According to r2SCAN+rVV10, the reaction AlMe2(OiPr) → AlMe(OiPr)* + Me* (dissociative adsorption) on pristine Pt(111) surface (surface supercell of 1.07 nm²) (remark: its electronic state is in doubt; the saddle covers only a later part of the step) has a transition-state interatomic distance of the Al–C bond broken in the reaction of 2.82 angstrom and a lower bound on ν$_{imag}$ at the transition state of 54 1/cm.